Calculated properties

Crystal; Space group; Method; Result
Al3Co2Mn; P4/mmm, no. 123; PET-OMat-S (machine-learned potential); "Voigt–Reuss–Hill shear modulus 89.23 GPa; Hill-averaged Young's modulus 225.2 GPa; elastic stiffness coefficient c11 279.2 GPa; elastic stiffness coefficient c12 101.5 GPa; elastic stiffness coefficient c13 130.3 GPa; elastic stiffness coefficient c33 170.1 GPa"
Pd2Au2Cu; C2/m; PET-OMat-S (machine-learned potential); "Voigt–Reuss–Hill shear modulus 34.06 GPa; Hill-averaged Young's modulus 94.80 GPa; Hill-averaged Poisson ratio 0.392"
NiO6Sr4; R-3c, no. 167; MACE-MPA-0 (machine-learned potential); "Voigt–Reuss–Hill shear modulus 36.96 GPa; Hill-averaged Young's modulus 96.07 GPa; elastic stiffness coefficient c11 129.6 GPa; elastic stiffness coefficient c12 59.52 GPa; elastic stiffness coefficient c13 44.88 GPa; elastic stiffness coefficient c33 162.9 GPa"
Cu2FrRbTe2; Cm, no. 8; PET-MAD-S 1.6 (machine-learned potential); "Voigt–Reuss–Hill shear modulus 9.44 GPa; Hill-averaged Young's modulus 24.35 GPa; Hill-averaged Poisson ratio 0.290; aggregate compressional wave velocity VP 2.409 km/s; transverse elastic wave velocity in the polycrystal 1.310 km/s; θD from the mean sound velocity 133.3 K"